Simulation summary

We ran PBE0-D3(BJ) on r2SCAN+rVV10 geometries on the reaction As-As + H2O → As-OH + H-As of one molecule with one As-As bond in amorphous As2Se3 (at one 2.52 Å bond picked for a low transition state, with the attacked As bonded to 2 Se and 1 As, and the leaving As to 2 Se and 1 As at angles of 86° and 96° to the bond) (remark: a learned potential made the glass; the highest of 2 saddles) and found that its theoretical Γ-point band gap of the cell at the transition state is 2.32 eV. We ran PBE0-D3(BJ) on r2SCAN+rVV10 geometries on the reaction B-N + H2O → B-OH + H-N of one molecule with one B-N bond in amorphous SiBCN (hydrogen content 8 at.%, cell composition Si28B24N54C8H10) (at one 1.43 Å bond picked as typical, with the attacked B bonded to 3 N, and the leaving N to 3 B at angles of 111° and 123° to the bond) (remark: the glass is a bond-switching model; this glass's gap and easiest reactions may be those of defects) and found that its theoretical zone-centre energy gap of the cell prior to the molecule's arrival is 4.09 eV and its theoretical Γ–Γ gap of the periodic cell at the reactant-complex geometry is 4.09 eV. When the reaction Ga-O + H2 → Ga-H + H-O of one molecule with one Ga-O bond in amorphous InGaZnO4 (at one 2.11 Å bond picked as typical, with the attacked Ga bonded to 5 O, and the leaving O to 1 Zn, 2 In and 1 Ga at angles of 98°, 110° and 139° to the bond) is calculated with PBE0-D3(BJ) on r2SCAN+rVV10 geometries (remark: a learned potential made the glass), the theoretical zone-centre energy gap of the cell prior to the molecule's arrival is 3.24 eV and the theoretical Γ–Γ gap of the periodic cell at the reactant-complex geometry is 3.32 eV. We ran PBE0-D3(BJ) on r2SCAN+rVV10 geometries on the reaction Al-N + H2 → Al-H + H-N of one molecule with one Al-N bond in amorphous AlN (at one 2.06 Å bond picked as typical, with the attacked Al bonded to 4 N, and the leaving N to 5 Al at angles of 90°, 96°, 110° and 154° to the bond) (remark: a learned potential made the glass) and found that its theoretical zone-centre energy gap of the cell prior to the molecule's arrival is 4.14 eV.